When a two-dimensional (2D) nanosheet of monoclinic LuInI6 (space group C2) (2 monolayers) is calculated with HSE06+D3, the ionization potential (IP) is 7.1 eV.
We ran hybrid DFT (HSE06) on In substituting for Pt in L12 TiPt3 (space group Pm-3m) (4.17% In) and found that its DOS near EF (about ±0.4 eV) is 0.596 states/eV per atom.
We ran DFT (PBEsol) on a (100) slab of Co3Pt4Ni2 (roughly 8 angstroms thick, using the ordered phase's crystallographic axes, outermost platinum atoms replaced by palladium) and found that its vacuum work function is 4.6 eV.
When Rh substituting for Co in MoIr2Co (space group Cmcm) (1 in 8) is calculated with DFT (PBEsol), the ΔE_sub is -0.2 eV.
We ran r²SCAN+rVV10 on a neutral O vacancy (site 2 of 3) in KCr3O8 (space group P-1) (36-atom cell) and found that its total spin magnetic moment of the cell is 11 Bohr magnetons and its highest spin moment of any atom is 2.391 Bohr magnetons.
When the Va_O[0] defect in rhombohedral AuOCl (space group R-3) (supercell size: 36 atoms, reference: pure elements) is calculated with DFT (PBEsol), the E_f is 1.6 eV.
When tetragonal InBN2 (space group I-42d) is calculated with DFT-LDA, the mean electronic dielectric constant ε∞ is 6.887 and the mean long-wavelength refractive index is 2.624.
When a neutral Ni-on-Co antisite (next to 2 Co, 4 Fe, 4 Ni and 2 Pt) in Fe2Co2PtNi3 (space group Pmm2) (32-atom cell) is calculated with DFT (PBEsol), the DOS near EF (about ±0.4 eV) is 0.871 states/eV per atom, the spin polarisation of the electronic states near the Fermi level is -46.89 %, the total spin magnetic moment of the cell is 43.85 Bohr magnetons and the highest spin moment of any atom is 2.927 Bohr magnetons.
We ran rev-vdW-DF2 on the Va_Se[0] defect (site 4 of 4) in hexagonal NbMo3Se8 (space group P-6m2) (supercell size: 36 atoms, reference: pure elements) and found that its E_f is 3.1 eV.
When the Va_Au[0] defect (10-fold site) in tetragonal MgAu5As (space group P4/mmm) (supercell of 28 atoms) is calculated with HISS, the DOS near EF (about ±0.4 eV) is 0.313 states/eV per atom.
We ran hybrid DFT (HSE06) on monoclinic Ca3Pd4Bi2 (110) (space group C2/m) (8.4 Å thick film) and found that its vacuum work function is 3.6 eV.
When trigonal HfZrPtTe6 (space group P3m1) is calculated with r²SCAN+D3(BJ), the DOS near EF (about ±0.4 eV) is 0.236 states/eV per atom.
We ran PET-OMat-S (machine-learned potential) on cubic Pt2InGa3 (space group Pn-3m) and found that its V/N is 20 Å3/atom.
We ran MACE-MPA-0 (machine-learned potential) on tetragonal Co3GaAl2 (space group P4/mmm) and found that its shear modulus (VRH average) is 103.1 GPa, its E_VRH is 261.1 GPa, its elastic stiffness coefficient c11 is 285.3 GPa, its elastic stiffness coefficient c12 is 137.2 GPa, its elastic stiffness coefficient c13 is 136.6 GPa and its elastic stiffness coefficient c33 is 282.9 GPa.
When monoclinic La2YCu3O6 (110) (space group C2/m) (3.6 Å thick film) is calculated with hybrid DFT (HSE06), the ionization potential (IP) is 5.0 eV.
When Hg substituting for Al in Ga3AlN2P2 (space group Amm2) (1 in 4) is calculated with r²SCAN+rVV10 (remark: doubtful), the total spin magnetic moment of the cell is 0.188 Bohr magnetons and the highest spin moment of any atom is 0.025 Bohr magnetons.